Computed values

Q: What does DFT (r2SCAN) give for trigonal Zn2Al3 (11-20) (space group P-3m1, No. 164) (9.8 Å thick film)?
A: The work function is 4.2 eV.

Task: estimate the SOGGA result for monoclinic Ag8Zn2Ga (110) (space group C2/m, No. 12) (7.8 Å thick film).
Answer: work function 4.2 eV

Task: estimate the DFT (r2SCAN) result for trigonal Y3Ag2Al (10-10) (space group P-3m1, No. 164) (4.4 Å thick film).
Answer: work function 3.0 eV

Task: estimate the vdW-DF3-opt1 result for the (010) surface of YPdGa2 (space group Cmcm) (15.0 Å film).
Answer: work function 3.5 eV

Task: estimate the DFT (r2SCAN) result for tetragonal SrMnGe (100) (space group P4/nmm, No. 129) (9.9 Å thick film).
Answer: work function 3.0 eV

Task: estimate the DFT-PBEsol result for orthorhombic WRh3 (100) (space group Pmmn, No. 59) (8.6 Å thick film).
Answer: work function 5.2 eV

Task: estimate the DFT (r2SCAN) result for monoclinic Y4Co4Ga (010) (space group C2/m, No. 12) (4.0 Å thick film).
Answer: work function 3.0 eV

Q: What does DFT-PBEsol give for a (001) film of Rh2B (about 8 Å thick)?
A: The work function is 5.2 eV.

Q: What does rev-vdW-DF2 give for cubic Ti3Ir (110) (space group Fm-3m, No. 225) (6.6 Å thick film)?
A: The work function is 4.4 eV.

Q: What does DFT-PBEsol give for orthorhombic TiVGe (100) (space group Pnma, No. 62) (13.2 Å thick film) (remark: doubtful: the cells may be in different spin or electronic states, so their differences needn't come from the stated change)?
A: The work function is 3.3 eV.

Q: What does HLE17 give for rhombohedral Sc2BiS (11-20) (space group R-3m, No. 166) (5.7 Å thick film)?
A: The work function is 4.5 eV.

Task: estimate the DFT-PBEsol result for a (110) film of Hf4C3N (approximately 11 Å thick, {100} in cubic notation).
Answer: work function 3.5 eV

Task: estimate the DFT (r2SCAN) result for tetragonal VFeGa (110) (space group I4mm, No. 107) (14.1 Å thick film).
Answer: work function 4.7 eV

Task: estimate the DFT-PBEsol result for copper molybdate-III (001) (space group P-1, No. 2) (11.6 Å thick film) (remark: not the ground state).
Answer: work function 6.4 eV

Q: What does HISS give for monoclinic Au6In2Sn (100) (space group C2/m, No. 12) (6.5 Å thick film)?
A: The work function is 4.3 eV.

Task: estimate the DFT (r2SCAN) result for hexagonal CoNi5 (11-20) (space group P-6m2, No. 187) (7.3 Å thick film).
Answer: work function 4.3 eV

Task: estimate the HISS result for the (100) surface of BaAu2GaAl (space group P4/nmm) (9.2 Å film).
Answer: work function 3.5 eV

Task: estimate the r2SCAN+rVV10 result for cubic RhNi3 (111) (space group Pm-3m, No. 221) (6.2 Å thick film) (remark: doubtful).
Answer: work function 4.9 eV

Q: What does DFT (r2SCAN) give for the (100) surface of LaNiSiN (space group P4/nmm) (3.8 Å film)?
A: The work function is 2.9 eV.

Q: What does MGGAC give for tetragonal CaPtGeSi2 (100) (space group I4mm, No. 107) (12.8 Å thick film)?
A: The work function is 4.2 eV.

Q: What does DFT-PBEsol give for rhombohedral Sc4Pt3Ga (11-20) (space group R-3m, No. 166) (11.6 Å thick film)?
A: The work function is 3.8 eV.

Task: estimate the hybrid DFT (HSE06) result for tetragonal Ti2Ta5 (100) (space group I4/mmm, No. 139) (6.5 Å thick film) (remark: doubtful: the cells may differ in a second way, such as a distortion that only some of them made, so their differences needn't come from the stated change).
Answer: work function 3.8 eV

Task: estimate the GAM result for monoclinic IrCo2 (001) (space group C2/m, No. 12) (17.5 Å thick film) (remark: doubtful).
Answer: work function 4.9 eV

Q: What does DFT-PBEsol give for the (10-10) surface of MnIr3Al2 (space group P-3m1) (11.0 Å film)?
A: The work function is 4.8 eV.

Q: What does DFT-PBEsol give for hexagonal Mg2InN (11-20) (space group P63/mmc, No. 194) (8.0 Å thick film)?
A: The work function is 3.9 eV.

Task: estimate the vdW-DF2 result for tetragonal Nb5Ru (110) (space group P4/mmm, No. 123) (9.1 Å thick film).
Answer: work function 4.6 eV

Task: estimate the HISS result for the (10-10) surface of Ti3Rh4Au (space group R-3m) (6.3 Å film).
Answer: work function 4.0 eV

Q: What does SG4 give for the (0001) surface of RuRh3 (space group P63/mmc) (8.6 Å film)?
A: The work function is 5.2 eV.

Task: estimate the optB88-vdW result for a (110) film of Sr2PdCuAs4 (about 8 Å thick, orientation given in the ordered crystal's axes, with cobalt in place of the outermost palladium).
Answer: work function 3.9 eV

Q: What does r2SCAN+rVV10 give for trigonal TaCrN (10-10) (space group P31m, No. 157) (8.7 Å thick film) (remark: doubtful: the run may have ended in a false, metastable or unconverged electronic or spin state)?
A: The work function is 3.9 eV.

Q: What does rev-vdW-DF2 give for rhombohedral Sc3Rh4Cu (10-10) (space group R-3m, No. 166) (6.4 Å thick film)?
A: The work function is 4.1 eV.

Task: estimate the DFT-PBEsol result for tetragonal Au5Ag4Ge (101) (space group P4/mmm, No. 123) (11.4 Å thick film).
Answer: work function 4.7 eV